Calculations on the first transition state in the aqueous cleavage of the Zr-O bond of ZrF3-OSi(OH)3 (a cluster model of a silicate of Zr) by HCl (3 further explicit waters, etchant at 1 mol/L, its parts already together, a path on which the metal first binds the new group; at this point: Zr-Cl forms) with ωB97M-V/SMD//B3LYP-D4 yield a Zr-O WBO (bond to leaving group) of 0.74, a charge of the central Zr in Knizia's intrinsic atomic orbital scheme of 1.84 e, an IAO-derived partial atomic charge on the O being displaced of -0.96 e and a Wiberg bond index (WBI) for the incipient Zr–Cl bond of 0.16.